Within r²SCAN, the complex formed by an O atom occupying a P lattice site and a Cd atom occupying a Ga lattice site in zinc blende gallium phosphide (net charge -2 e) (remark: such values missed their lab check, which had only other elements; one k-point can split like atoms by about 0.3 eV) is found to have an initial-state P 2p binding-energy shift from the perfect crystal (mean over 2 atoms 4.3 Å from the defect's centre) of -0.81 eV, an initial-state P 2p binding-energy shift from the perfect crystal (mean over 2 atoms 4.4 Å from the defect's centre) of -0.47 eV, an initial-state Ga 2p binding-energy shift from the perfect crystal (one atom 4.4 Å from the defect's centre) of -0.47 eV and an initial-state Ga 2p binding-energy shift from the perfect crystal (mean over 2 atoms 4.5 Å from the defect's centre) of -0.73 eV.
The reaction NiH2* → NiH2(g) at the added Ni atom (originally bonded to 4 Cl) on NiCl2(10-14) with one added NiCl2 unit (1.44 nm² cell) was studied in ωB97M-V//r2SCAN+rVV10 (remark: not checked against measurements; a state may be metastable; another spin state is close in energy), where its desorption energy of the etch product equals 2.00 eV.
Within r2SCAN ΔSCF, the complex formed by the N self-interstitial and a Sc atom occupying an Al lattice site in wurtzite aluminum nitride (charge -1, atom: Al with 5 N at 1.88 to 1.93 Å, 1.9 Å from the defect) (remark: such values missed their lab check, which had only other elements) is found to have a core-level Al 2p binding-energy shift (relative to the perfect crystal) of -0.83 eV, an initial-state part of the Al 2p shift (relative to the perfect crystal) of -0.78 eV and a final-state (screening) part of the Al 2p shift (relative to the perfect crystal) of -0.05 eV.
Al(CH3CH(CH2)CH3)Cl adsorbed on Al-terminated D023-ZrAl3(110) was studied in RPBE//rev-vdW-DF2 (remark: the same calculation in rev-vdW-DF2 missed its lab check), where its formation energy (against Al(s), CH4(g), HCl(g) and H2(g)) equals 1.49 eV.
Within HSE06, N on B's site next to a vacancy of B in h-BN (space group P63/mmc) (at the measured lattice, charge -2, spin 1/2, about C1 symmetry, nucleus: N with 3 N at 1.29 to 1.42 Å, part of the defect and with the most spin) is found to have an isotropic ¹⁴N hyperfine coupling a of 33.1 MHz, an axial ¹⁴N hyperfine coupling b (A∥ = a + 2b) of 26.3 MHz, a quadrupole coupling eQVzz/h of ¹⁴N of -6.03 MHz, a field-gradient asymmetry η of 0.39, a net spin on the atom (in its Voronoi cell) of 0.385 electrons and a net s spin on the atom (in its PAW sphere) of 0.017 electrons.
Within transition-state theory on r2SCAN+rVV10, the reaction Zn-O + H2 → Zn-H + H-O of one molecule with one Zn-O bond in a-Zn2SiO4 (for one 3.4 Å bond chosen for a low-energy transition state, attacked Zn bonded to 3 O, leaving O bonded to 1 Si and 1 Zn at 107° and 120° to that bond) (remark: not checked against measurements; a learned potential made the glass; other bonds change too; may be several orders of magnitude too high; the search is unsure in glasses with a metal; reducing the cations instead may be far more favourable; the attacked bond doesn't fully break; counted from a lower form of the glass; no tunnelling or back reaction) is found to have a log10 of the rate per bond in s⁻¹ (in equilibrium with the gas at 1 bar, 25 °C) of 5.6.
Within PBEsol on HSE06 geometries, the complex formed by a vacant Si site and a S atom occupying a C lattice site in 4H-silicon carbide (4H polytype, charge +1, spin 3/2, on the hexagonal site of Si and the quasi-cubic site of C, about Cs symmetry, nucleus: Si with 4 C at 1.84 to 1.89 Å, 1.84 Å from the atom with the most spin, mean of 4 alike) (remark: a state with opposed spins is lower; the ground state is unsure; the isotropic part lacks core polarization) is found to have an isotropic ²⁹Si hyperfine coupling a of 8.18 MHz and an axial ²⁹Si hyperfine coupling b (A∥ = a + 2b) of 0.12 MHz.
Within ωB97M-V/SMD//B3LYP-D4, the aqueous oxidation of the Si-C bond of SiF3-CH2SiH3 (a cluster model of SiC or SiCO) by H2O2 with F⁻ (3 further explicit waters, etchant at 1 mol/L, its parts already together, multistep oxidation) (remark: this method missed its lab check; probably too high, as this functional overestimates saddles with a long O-O bond) is found to have a Gibbs energy barrier at 25 °C (largest rise from the reactants or any minimum reached first) of 114.4 kJ/mol and a log10 of the Eyring rate per bond in s⁻¹ (25 °C, 1 mol/L of preassociated etchant) of -7.3.
Within PBEsol ΔSCF on r2SCAN geometries, the complex formed by an interstitial H atom and a Si atom occupying an Y lattice site in cubic yttrium oxide (charge +2, on the Y site with 6 O at 2.25 to 2.33 Å, atom: Y with 6 O at 2.22 to 2.45 Å and 1 H at 2.33 Å, 2.3 Å from the defect) (remark: such values missed their lab check, which had only other elements) is found to have a core-level Y 3d binding-energy shift (relative to the same site in the perfect crystal) of 0.73 eV and a core-level Y 3d binding-energy shift (relative to the mean over Y's sites in the perfect crystal) of 0.70 eV.
One H2O molecule in amorphous MgSiO3 (at one cell's bottleneck, centred 1.51 Å from the nearest atom of the undisturbed glass, closest contact H to O 1.69 Å, at the transition state) was studied in r2SCAN+rVV10 (remark: a learned potential made the glass; for the intact gas, which may also react with the glass; the gas reacts beyond the saddle; one of the path's saddles is unconfirmed, so the barrier may be too low; a lower path may be missing; the top is approximate, as no saddle converged), where its harmonic wavenumber of the guest with the glass held still (7th highest mode) equals 450 cm-1 and its harmonic wavenumber of the guest with the glass held still (8th highest mode) equals 340 cm-1.
The reaction Si-O + HF → Si-F + H-O of one molecule with one Si-O bond in a-CaMgSi2O6 (one typical bond, r(Si–O) = 1.67 Å, CN(attacked Si) = 4 O, CN(leaving O) = 2 Si + 1 Ca, θ at O = 88°, 111° relative to the bond) was studied in PBE0-D3(BJ) on r2SCAN+rVV10 geometries (remark: barely checked against measurements; a learned potential made the glass; other bonds change too; probably about 0.2 eV too low, to judge by coupled cluster on molecules; the search is unsure in glasses with a metal; includes the molecule's move from another atom, where it may react more easily), where its activation barrier (from the molecule's lowest state beside the bond) equals 1.36 eV.
Within HSE06, near-interfacial In_i defect in an a-HfO2/a-In3GaZn2O8 stack (2.3 Å into the amorphous In3GaZn2O8 from interface 1, bonded to 5 O at charge +3, bonded to 1 In + 4 O at charge +1) (remark: one site in one model; one charge is only metastable; the glass itself may hold the carrier; includes a wider rearrangement of the stack; this method missed its lab check; includes rebonding) is found to have a mass-weighted displacement ΔQ between the charge states (+3/+1) of 13.9 amu^½ Å.
Within DLPNO-CCSD(T)/CBS//B3LYP-D4 plus ωB97M-V/SMD solvation with no outer waters and a literature proton hydration energy, the reaction [Sn(C2H4NO2)(H2O)2]⁺(aq) ⇌ [Sn(C2H4NO2)(OH)(H2O)](aq) + H⁺(aq) (ligand, in any protonation state: glycinate) (remark: the same calculation in ωB97M-V/SMD missed its lab check; the method's mean absolute error on like measurements is 4.4 log units) is found to have a pKa at 25 °C of 2.5.
an additional N atom in a-W4N (not ZPE-corrected, mean across cells) was studied in RPBE on rescaled r2SCAN geometries (remark: not checked against measurements; the glass itself settled at a site, which makes this unsure; a learned potential made the glass), where its solution energy at the most stable site (per atom, from N2 gas) equals -0.85 eV.
Within HSE06 on r2SCAN geometries, an O atom (bonded to 1 Ga and 2 Zn; 3.54 Å from the defect) at interstitial H (charge -1; as H on metal; nearest metals Zn at 1.7 Å, Zn at 1.8 Å, Ga at 3.0 Å, Ga at 3.1 Å and Ga at 3.1 Å) in Ga-Zn-O in the amorphous phase (Ga:Zn at. ratio 1:1) (remark: such values missed their lab check; a learned potential made the glass; usually not the lowest form at this charge) is found to have a quadrupole coupling C_Q of ¹⁷O of 5.74 MHz.
N in-diffusion at the Si-terminated (021) surface of C49-TiSi2 (axes a < c < b, the most weakly bound atom of an adsorbed layer of 4.9 N atoms/nm² (4 per cell), with the others left on the surface, from its most stable site on the surface to that up to 2.37 Å deep) was studied in RPBE + harmonic transition-state theory on rescaled rev-vdW-DF2 geometries and vibrations (remark: not checked against measurements; the real surface would probably be partly covered by its own adatoms), where its log10 of the rate constant in s⁻¹ (200 °C) equals -2.0, its log10 of the rate constant in s⁻¹ (300 °C) equals 0.6 and its log10 of the rate constant in s⁻¹ (400 °C) equals 2.4.
Within PBEsol, an isolated Fe adatom at the A step of stepped Pt(111) (square microfacet) (remark: the same calculation in r2SCAN+rVV10 missed its lab check on barriers) is found to have a hopping barrier on the upper terrace of 0.218 eV, a hopping barrier along the step's foot of 0.862 eV, a barrier for descending the step by a hop, from its upper edge of 0.568 eV, a Ehrlich-Schwoebel barrier by a hop (descent saddle less terrace saddle) of 0.242 eV, a barrier for descending the step by exchange, from its upper edge of 0.374 eV and a Ehrlich-Schwoebel barrier by exchange (descent saddle less terrace saddle) of 0.048 eV.
Within r2SCAN+rVV10//rev-vdW-DF2, the reaction [CH3][N]1[Si]2[N]([CH3])[C]12[CH3]* → cyclo[C(CH3)N(CH3)SiN(CH3)]* on Ni/Si-terminated NiSi(010) (axes b < a < c) (remark: not checked against measurements) is found to have a reaction energy (each species adsorbed separately) of -0.05 eV.
Within harmonic transition-state theory on RPBE//rev-vdW-DF2, the reaction SiH3N(CH3)2* → SiH2N(CH3)2* + H* on Si-terminated NbSi2(10-12) precovered with 3.9 N(CH3)2 per nm² (1.53 nm² cell) (remark: the layer rearranges into a higher form than its reference, and a lower one may exist; getting through the layer probably has a higher barrier; no saddle, as the path falls straight to the products; may be too fast, as any rise to the separated fragments isn't counted) is found to have a log10 of the reaction probability per collision from the gas (300 °C, if the layer doesn't block it) of -18.0.
H2O2-mediated cleavage of the Sn–N bond in aqueous solution (O–O bond preserved, oxidised tin nitride surface modelled as a Sn(OH)3-NHSn(OH)3 cluster) (microsolvated by 3 extra waters, 1 mol/L etchant, metal binds the entering ligand first) was studied in ωB97M-V/SMD//B3LYP-D4 (remark: this method missed its lab check; the metal has fewer neighbors than in many solids, so may react far more easily than its film; the metal may hold too few waters; ωB97M-V's barriers on metals are below measured ones; forms with a further bridge, which can be much lower, were left out), where its Gibbs energy barrier at 25 °C (largest rise from the reactants or any minimum reached first) equals 58.9 kJ/mol and its log10 of the Eyring rate per bond in s⁻¹ (25 °C, 1 mol/L of etchant) equals 2.5.
Within harmonic transition-state theory on r2SCAN+rVV10//rev-vdW-DF2, the reaction NH3* → NH2* + H* on Sc/Si-terminated ScSi(010) (axes c < a < b) (remark: the same calculation in rev-vdW-DF2 missed its lab check on barriers) is found to have a log10 of the forward rate constant in s⁻¹ (200 °C) of 2.1, a log10 of the forward rate constant in s⁻¹ (300 °C) of 3.9, a log10 of the forward rate constant in s⁻¹ (400 °C) of 5.1, a log10 of the backward rate constant in s⁻¹ (300 °C, per site at unit coverages) of -3.0 and a log10 of the reaction probability per collision from the gas (300 °C) of -1.8.
An O atom (bonded to 1 In and 2 Ga at 1.82 to 2.32 Å) in amorphous multicomponent oxide with In, Ga and Zn cations in a mole ratio of 1:2:1 (melt-quench model no. 7, without defects) was studied in LAK on r2SCAN geometries (remark: such values missed their lab check; a learned potential made the glass), where its quadrupole coupling C_Q of ¹⁷O equals 5.30 MHz.
Within PW6B95-D3(BJ)//ωB97X-D3(BJ), the gas-phase ligand exchange SiBr4 + BCl3 → SiBr3Cl + BBrCl2 (remark: not checked against measurements) is found to have a reaction enthalpy at 298 K of 6.9 kJ/mol.
C2(ads) on NiAl(100) with Al termination was studied in optB88-vdW//rev-vdW-DF2 (remark: the same calculation in rev-vdW-DF2 missed its lab check), where its formation energy (against CH4(g) and H2(g)) equals 3.01 eV.
Within ωB97M-V//r2SCAN+rVV10, the reaction S-H* + InMe3 → S-InMe2* + CH4 (first ligand exchange) on SH/H-terminated Ge(100)-(2×1), one of each per dimer, with all SH groups on the same side of the dimer row (periodic surface cell, 1.28 nm²) (remark: not checked against measurements) is found to have an adsorption energy before reaction (negative if bound) of -0.77 eV, a reaction energy (from the separated reactants to the separated products) of -2.06 eV, a reaction energy (from the separated reactants to the adsorbed products, before desorption) of -2.24 eV and a desorption energy of the gaseous product of 0.19 eV.
Within ωB97M-V/C-PCM//B3LYP-D4, the aqueous cleavage of the Si-O bond of Si(CF3)(OH)2-OSiH3 (a cluster model of a low-k film or a silane's monolayer) by HF2⁻ (3 further explicit waters, etchant at 1 mol/L, associative path) (remark: this method missed its lab check) is found to have a Gibbs energy barrier at 25 °C (largest rise from the reactants or any minimum reached first) of 32.2 kJ/mol and a log10 of the Eyring rate per bond in s⁻¹ (25 °C, 1 mol/L of etchant) of 7.2.
One He atom captured by the N monovacancy in cubic tungsten mononitride (WN) (space group Pm-3m, No. 221) was studied in RPBE on rescaled r2SCAN geometries (remark: not checked against measurements; a site further from the vacancy may bind it more), where its log10 of the vacancies per host atom needed to trap half of the He (100 °C) equals -2.3, its log10 of the vacancies per host atom needed to trap half of the He (400 °C) equals -1.8 and its log10 of the vacancies per host atom needed to trap half of the He (800 °C) equals -1.6.
Within DD-PBE0 on HSE06 geometries, the complex formed by a Zr atom occupying a Hf lattice site and a S atom occupying an O lattice site in monoclinic hafnium oxide (space group P21/c, No. 14) (charge -1, spin 1/2, on the O site with 3 Hf at a mean 2.08 Å, about C1 symmetry, nucleus: Hf with 6 O at 2.04 to 2.34 Å and 1 S at 2.37 Å, 4.47 Å from the atom with the most spin) (remark: hardly checked against measurements for such a metal; the isotropic part lacks core polarization) is found to have an isotropic ¹⁷⁷Hf hyperfine coupling a of 8.08 MHz and an axial ¹⁷⁷Hf hyperfine coupling b (A∥ = a + 2b) of 0.44 MHz.
A Re atom occupying a Ni lattice site in trigonal Al3Ni2 (space group P-3m1, No. 164) was studied in r²SCAN, where its Bader charge of Re equals -4.57 e, its magnetic moment of Re equals 0 μB, its relaxation volume equals 9.7 Å³, its shortest Re-Al distance equals 2.48 Å and its shortest Re-Ni distance equals 2.74 Å.
the homogeneous gas-phase protolytic reaction between RuCl4 and HCOOH producing Ru(HCOO)Cl3 and HCl was studied in ωB97M-V//ωB97X-D3(BJ) (ωB97X-V for some structures) (remark: this method missed its lab check on transition metals' reaction enthalpies; a ground state's spin is unsure), where its reaction enthalpy at 298 K equals 19.6 kJ/mol, its Gibbs energy of reaction at 100 °C and 1 bar equals 24.3 kJ/mol, its Gibbs energy of reaction at 200 °C and 1 bar equals 24.8 kJ/mol, its Gibbs energy of reaction at 300 °C and 1 bar equals 25.0 kJ/mol and its Gibbs energy of reaction at 400 °C and 1 bar equals 24.9 kJ/mol.
The etch step SF6(g) → 2 F (each on 2 Ni) + SF4 (on 2 Ni), where the SF4 is held only through its F, with no bond from its S to the surface (SF6 breaking its S-F bond) on clean Ni(100) slab (0.96 nm^2 surface supercell) was studied in r2SCAN+rVV10, where its Bader charge of the reacting S atom at the transition state equals 3.49 e and its Bader charge of the reacting F atom at the transition state equals -0.61 e.
Within B3LYP-D4/C-PCM, TS2 of HF-mediated Mo-N bond scission in aqueous solution for the MoO2(OH)-NHMoO2OH cluster (oxidised Mo nitride surface model) (3 further explicit waters, etchant at 1 mol/L, a path on which the metal first binds the new group; at this point: Mo-N breaks) is found to have a Mo-N distance (bond to the leaving group) of 2.975 Å and a magnitude of the imaginary frequency of 349 cm-1.